First-principles data

According to r2SCAN meta-GGA, an O atom (bonded to 3 In and 1 Ga; to 2 In and 1 Ga without the defect; 2.66 Å from the defect) at an O vacancy holding two H (charge +2; as one H on metal and a hydroxyl; the missing O was bonded to 2 In and 1 Ga; nearest metals Ga at 1.8 Å, In at 2.3 Å, In at 2.4 Å, Ga at 3.2 Å and In at 3.4 Å) in low-density amorphous structure of InGaZnO4 at 5.24 grams per cubic centimetre (remark: not checked against measurements; a learned potential made the glass; without the cell's charged background, about 0.2 eV higher per unit of positive charge; with the core hole its sign may differ) has an initial-state O 1s core-level shift (CLS) from the mean O binding energy in the defect-free film of 0.61 eV and a change in the atom's initial-state O 1s binding energy on introducing the defect of 0.83 eV.